First-principles data

DFT (r2SCAN) run on tetragonal WNb4Si3 in I4/mcm, no. 140 finished: ρ_calc = 8.46 g cm⁻³, energy above the convex hull of competing phases = -7 meV/atom, cohesive energy = 6.60 eV/atom, total DOS at the Fermi energy = 0.53 per eV per atom
DFT (r2SCAN) run on tetragonal GaCd2CuTe4 in I-42m, no. 121, temperature: 300, doping: 20 finished: complexity factor (n-type, 10²⁰ carriers/cm³, 300 K) = 2.1, n-type power factor anisotropy at 300 K (best-axis peak over worst-axis value at the same doping) = 1.2, Nv*K* for holes (p = 10²⁰ cm⁻³, T = 300 K) = 1.7, best-to-worst-axis S²σ ratio at 300 K, at the hole concentration that maximizes the best-axis S²σ = 1.0
r2SCAN+rVV10 run on monoclinic V2TiO4 in C2/m, no. 12 finished: modulus of elasticity in shear = 92 GPa, E = 234 GPa
DFT (r2SCAN) run on YSb3Se6 in R3m finished: modulus of elasticity in shear = 16 GPa, E = 40 GPa
r2SCAN+rVV10 run on Cu8Cd3Sn4NbTe8Se8 in Cm finished: ρ_calc = 5.91 g cm⁻³, energy above the convex hull of competing phases = 116 meV/atom, cohesive energy = 3.39 eV/atom, total DOS at the Fermi energy = 0.08 per eV per atom
DFT (r2SCAN) run on K2SrP4O12 in I-4 finished: bulk modulus = 29 GPa
hybrid DFT (HSE06) run on LaGd7Ni8O16 in P-1 (remark: the magnetic order is undecided) finished: maximum on-site magnetic moment = 6.88 μB, magnetic polarization J = 0.16 T, energy gain of the FM state over the most stable alternative spin configuration = -5 meV per magnetic atom
r2SCAN+rVV10 run on hexagonal Pb3Zr5 in P63/mcm, no. 193, (11-22) face finished: vacuum work function = 3.86 eV
DFT (r2SCAN) run on orthorhombic IrMg2Lu in Cmcm, no. 63, neutral Mg vacancy defect (Vac_{Mg}) finished: vacancy-induced Δμ_tot = 0.00 μB
the study of a defect (r2SCAN, against HSE06's band edges) run on monoclinic HgAg2SiSeS3 in Cm, no. 8, Se-site Pb (Pb_{Se}) finished: defect formation energy E_f (EF at midgap, most favorable chemical potentials) = 2.17 eV, formation energy of the defect on its preferred site (Fermi level at midgap, most favourable chemical potentials) = 2.17 eV
DFT (r2SCAN) run on monoclinic W7RuZr24N48 in Cm, no. 8 finished: ρ_calc = 7.08 g cm⁻³, cohesive energy = 6.73 eV/atom
hybrid DFT (HSE06) run on trigonal In5As3Se3 in P31m, no. 157 finished: calculated energy band gap = 1.12 eV